HSE06 predicts that Cd₆Zn₂SSe₇ (space group No. 156) (+1.5% biaxial strain in the (0001) plane) has a lattice parameter a of 4.301 Å, a cell parameter along the c axis of 27.53 Å, a ρ of 5.233 g/cm³, an average nearest-neighbor distance ⟨dNN⟩ of 2.580 Å, a minimum distance from Cd to its nearest neighbors of 2.549 Å and a distance from cadmium to the furthest atom in its first coordination sphere of 2.670 Å.
HSE06 gives Ti₂Pt₂Pd₂InAl (space group No. 115) a density of states N(E) averaged over approximately EF ± 0.2 eV of 0.502 states/eV per atom.
r2SCAN predicts that MgZn (space group No. 65) has an atomic volume of 17 Å^3/atom.
r2SCAN predicts that Mo₂AlRh (space group No. 65) has an atomic volume of 15 Å^3/atom.
PBEsol gives YAgIn₅ (space group No. 123) an electrical resistivity at 300 K of 19 uOhm cm.
AM05 predicts that YScCd (space group No. 107) has an atomic volume of 25 Å^3/atom.
MACE-MPA-0 (machine-learned potential) predicts that Pb₆CdSe₇ (space group No. 139) (+1% biaxial strain in the (110) plane) has an atomic volume of 30 Å^3/atom.
r2SCAN+SOC gives Li₂GaF₅ (space group No. 123) a formation enthalpy of -2.7 eV atom⁻¹.
SCAN+rVV10 gives half-Heusler ScPtSb (-2% biaxial strain in the (110) plane) an energy difference ΔE with respect to the unstrained lattice of 14.29 meV/atom and an average of the two in-plane principal stresses (tension taken as positive) of -5.499 GPa.
HSE06 gives Rb2CdSnCl6 (space group R-3) a formation enthalpy of -1.5 eV atom⁻¹.
r2SCAN predicts that SrNbNO₂ (space group No. 99) has an atomic volume of 14 Å^3/atom.
HSE06 predicts that InGa3Al4N8 (space group R3m) has an atomic volume of 11 Å^3/atom.
PBEsol gives NaAlPb₂O₆ (space group No. 146) (remark: doubtful) a relative permittivity εr (electronic contribution, averaged over directions) of 6.282 and a directionally averaged long-wavelength refractive index of 2.506.
HISS predicts that Ti₃Pd₅ (space group No. 123) (+1.5% biaxial strain in the (001) plane) has a calculated bandgap of 0.0 eV.
PBEsol gives Ag2PbBr4 (space group C2/m) (+1.5% biaxial strain in the (010) plane) an energy difference ΔE with respect to the unstrained lattice of 0.756 meV/atom and an average of the two in-plane principal stresses (tension taken as positive) of 0.248 GPa.
LDA predicts that SO₃ (sulfur(VI) oxide) (space group No. 14) (+3% biaxial strain in the (010) plane) has a calculated bandgap of 5.5 eV.